DFT results

polar Pca2₁ Hf<sub>0.5</sub>Zr<sub>0.5</sub>O<sub>2</sub> containing Sc on 6.25% of cation sites together with compensating O-site vacancies on 1.56% of O sites (ε = 0% (biaxial), (111) film, Hf<sub>15</sub>Zr<sub>15</sub>Sc<sub>2</sub>O<sub>63</sub> SQS supercell, uniform P reversal, spacer and polar layers trading places) was studied in HSE06 on r2SCAN+rVV10 geometries, where its calculated band gap (at the transition state) equals 5.4 eV.
Within HSE06 on r2SCAN+rVV10 geometries, B4-type AlN with 25% of its cation sites occupied by In, columnar dopant ordering along the c axis (Al<sub>36</sub>In<sub>12</sub>N<sub>48</sub> supercell, zero stress) (remark: this method missed its lab check) is found to have a calculated band gap (counting any defect levels) of 3.6 eV.
Within HSE06 on r2SCAN+rVV10 geometries, ZrO<sub>2</sub> in the antipolar Pbca structure with a cation-site Ce doping level of 3.12% (zero pressure, one Zr<sub>31</sub>CeO<sub>64</sub> SQS) (remark: not checked against measurements) is found to have a calculated band gap (counting any defect levels) of 4.2 eV.
Within HSE06 on r2SCAN+rVV10 geometries, wurtzite-type AlN containing Si at 18.8% of cation sites and charge-balancing cation vacancies at 6.25% of cation sites (zero pressure, one Al<sub>36</sub>Si<sub>9</sub>N<sub>48</sub> SQS) (remark: this method missed its lab check) is found to have a calculated band gap (counting any defect levels) of 4.6 eV.
Within HSE06 on r2SCAN+rVV10 geometries, layered hexagonal (held flat) AlN with Ca on 25% of the cation sites and Ti on 25% of the cation sites (stress-free, one quasi-random Al24Ca12Ti12N48 cell) (remark: this method missed its lab check) is found to have a calculated band gap (counting any defect levels) of 1.6 eV.
Within HSE06 on r2SCAN+rVV10 geometries, wurtzite Al0.67Sc0.33N with Ti on 12.5% of the cation sites and compensating vacancies on 4.17% of the cation sites (stress-free, one quasi-random Al24Sc16Ti6N48 cell, lowest unconstrained path found for polarization reversal in 48 formula units) (remark: the saddle is unconfirmed) is found to have a calculated band gap (at the transition state) of 2.4 eV.
HfO<sub>2</sub> in the antipolar Pbca structure with a cation-site Si doping level of 9.38% (zero pressure, one Hf<sub>29</sub>Si<sub>3</sub>O<sub>64</sub> SQS) was studied in DFT-r2SCAN (remark: not checked against measurements), where its calculated band gap (counting any defect levels) equals 4.4 eV.
polar Pca2₁ Hf<sub>0.5</sub>Zr<sub>0.5</sub>O<sub>2</sub> containing Y on 6.25% of cation sites together with compensating O-site vacancies on 1.56% of O sites (ε<sub>xx</sub> = ε<sub>yy</sub> = -2% referred to the polar phase's (001) plane, this phase's own lowest-energy orientation, one SQS realization, Hf<sub>15</sub>Zr<sub>15</sub>Y<sub>2</sub>O<sub>63</sub>) was studied in HSE06 on r2SCAN+rVV10 geometries (remark: not checked against measurements), where its calculated band gap (counting any defect levels) equals 4.9 eV.
Within HSE06 on r2SCAN+rVV10 geometries, antipolar orthorhombic (Pbca) Hf<sub>0.5</sub>Zr<sub>0.5</sub>O<sub>2</sub> doped with 6.25 cat.% Ga, charge-compensated by oxygen vacancies on 1.56% of the O sites (ε<sub>xx</sub> = ε<sub>yy</sub> = -3% referred to the polar phase's (001) plane, this phase's own lowest-energy orientation, one SQS realization, Hf<sub>15</sub>Zr<sub>15</sub>Ga<sub>2</sub>O<sub>63</sub>) (remark: not checked against measurements) is found to have a calculated band gap (counting any defect levels) of 5.2 eV.
Pca2_1 Hf<sub>0.5</sub>Zr<sub>0.5</sub>O<sub>2</sub>:(La,Sc) with 3.12% La and 3.12% Sc on the cation sublattice and 1.56% charge-compensating V_O on the O sublattice (unstressed, a single quasi-random Hf<sub>15</sub>Zr<sub>15</sub>LaScO<sub>63</sub> supercell, uniform P reversal in which polar and spacer layers trade places) was studied in HSE06 on r2SCAN+rVV10 geometries (remark: another path to the same state is lower), where its calculated band gap (at the transition state) equals 5.0 eV.
wurtzite-type Al<sub>0.83</sub>Sc<sub>0.17</sub>N with yttrium substituted on 12.5% of the cation sites (cell relaxed to zero stress, single Al<sub>34</sub>Sc<sub>8</sub>Y<sub>6</sub>N<sub>48</sub> SQS, all units switched together via the layered hexagonal phase) was studied in HSE06 on r2SCAN+rVV10 geometries, where its calculated band gap (at the transition state) equals 2.9 eV.
a (001) superlattice of anatase TiO2 and SnO2 (1 and 1 cation planes in turn, stress-free, space group I-4m2) was studied in r2SCAN+rVV10 (remark: not checked against measurements), where its calculated band gap equals 2.8 eV.
Within HSE06 on r2SCAN+rVV10 geometries, In-doped layered hexagonal GaN (33.3% of cation sites, layers held flat) (epitaxial constraint: wurtzite-phase (0001), biaxial strain +2%, single quasirandom configuration, Ga<sub>32</sub>In<sub>16</sub>N<sub>48</sub>) (remark: this method missed its lab check) is found to have a calculated band gap (counting any defect levels) of 2.2 eV.
La-doped monoclinic Hf<sub>0.75</sub>Zr<sub>0.25</sub>O<sub>2</sub> (P21/c) with La on 6.25% of cation sites and charge-compensating vacancies on 1.56% of O sites (zero pressure, one Hf<sub>23</sub>Zr<sub>7</sub>La<sub>2</sub>O<sub>63</sub> SQS) was studied in DFT-HSE06 (remark: not checked against measurements), where its calculated band gap (counting any defect levels) equals 5.1 eV.
Within HSE06 on r2SCAN+rVV10 geometries, the perovskite phase of LaScO<sub>3</sub> ((001) film, +3% epitaxial strain, P21/m structure) (remark: not checked against measurements) is found to have a calculated band gap of 5.8 eV.
Within DFT-r2SCAN, Sc-doped monoclinic ZrO<sub>2</sub> (P21/c) with Sc on 6.25% of cation sites and charge-compensating vacancies on 1.56% of O sites (ε<sub>xx</sub> = ε<sub>yy</sub> = +2% referred to the polar phase's (001) plane, this phase's own lowest-energy orientation, one SQS realization, Zr<sub>30</sub>Sc<sub>2</sub>O<sub>63</sub>) (remark: not checked against measurements) is found to have a calculated band gap (counting any defect levels) of 3.9 eV.